r2SCAN with spin–orbit coupling gives FeRu3Al4 (space group I4/mmm) an orbital moment of Fe with magnetisation in the [0 0.13 1] direction of 0.028 Bohr magnetons and a μ$_{orb}$ of Fe (spins ∥ a) of 0.071 Bohr magnetons.
r2SCAN with spin–orbit coupling gives V$_{2}$CoPd$_{6}$ (space group Fmmm) a μ$_{orb}$ of V (spins ∥ c) of 0.017 Bohr magnetons, a μ$_{orb}$ of V (spins ∥ a) of 0.016 Bohr magnetons and a μ$_{orb}$ of Co (spins ∥ a) of 0.069 Bohr magnetons.